## Br3ClIn4, 2D sheet
PBEsol results
remark: doubtful: the cell and its end members may not have kept one structure
mixing enthalpy ΔH_mix with respect to InCl and InBr in the same 2D structure: 5.154 meV/atom

## BrClIn2, 2D sheet
rSCAN results
remark: doubtful: it includes the strain energy of another functional's geometry
mixing enthalpy ΔH_mix with respect to InCl and InBr in the same 2D structure: 8.543 meV/atom